{"formula": "luzonite AlGa3As4", "sg": "P-43m", "xc": "PET-OMat-S (machine-learned potential)", "lowest optical-branch frequency at the BZ center (negative for an imaginary mode) [1/cm]": 73.17}
{"formula": "SnGe3Te4", "sg": "C2/m", "case": "-2.4% uniaxial strain along [100]", "xc": "MACE-MPA-0 (machine-learned potential)", "mean atomic volume [Å³/atom]": 28.2}
{"formula": "Al2Cu", "sg": "P4/mmm", "xc": "MACE-MPA-0 (machine-learned potential)", "relative energy vs. the I4/mcm polymorph [meV per atom]": 133.8}
{"formula": "CdHgS2", "sg": "P3m1", "case": "on the lattice of CdHgSe2", "xc": "DFT (PBEsol)", "average distance from each atom to its closest neighbor [angstrom]": 2.641, "avg. NN distance at the S site (4 neighbors) [angstrom]": 2.647}